DFT results

At the HSE06 hybrid DFT level, Ca2RuSbO6 in C2/m (on the lattice of Ca2RuBiO6) shows a maximum spin magnetic moment on a single atom of 0.865 μ_B. At the EAM (force field) level, Co5Pd4Ni in P3m1 shows an elastic constant C44 of 48.30 GPa, a polycrystalline Poisson's ratio ν (Hill average) of 0.354, a polycrystalline longitudinal elastic wave velocity vl of 4.949 km s⁻¹, a S-wave velocity of the polycrystalline material of 2.355 km s⁻¹ and a Debye temperature from elastic constants of 337.1 K. At the DFT (PBEsol) level, ZrNbCoSi2 in I-4m2 shows a magnetic moment of 0.31 Bohr magnetons per atom. At the r2SCAN meta-GGA level, BaRhO6I in P312 shows a lattice parameter c of 5.793 angstrom and a crystal density of 5.595 g/cc. According to DFT (PBEsol), Cs2InCl5 in P4/mmm (-0.5% uniaxial strain along [100]) (remark: doubtful) has a mh* (harmonic average over directions) of 1.563 mₑ. At the r2SCAN meta-GGA level, Ir4Rh4Zn4Al3Ga in P-42m shows a volume per atom of 13.4 Å³ per atom. According to HSE06 hybrid DFT, Mg2HgZnSe3S in Cm (at 1.5 GPa) has a volume per atom of 24.6 Å³ per atom. When AlAs (F-43m) is measured, the band gap is 2.17 eV (298 K). At the PBE0@PBE level, wurtzite AlAs in P63mc shows a calculated E_gap of 3.01 eV.